Calculated properties

rhombohedral Al4C3 (space group R-3m), P substituting for C (5-fold site), under +1.5% of biaxial strain in the (0001) plane, 1 in 12 / SevenNet-0 (machine-learned potential) / energy of substitution -0.14 eV